{"formula": "zinc-blende SiC", "case": "interstitial H atom, q = -1, defect density 1×10²⁰ cm⁻³, RTA at 300 K, without phonon-carrier scattering", "xc": "HSE06 (partly with r2SCAN force constants) + T-matrix and Boltzmann transport", "remark": "the same calculation in r2SCAN missed its lab check on dopants that give free carriers; the defect's scattering is probably a little low; may not be converged in the phonon mesh", "phonon frequency (below which 50% of the heat is carried) [THz]": 3.9, "phonon mean free path (below which 50% of the heat is carried) [nm]": 980}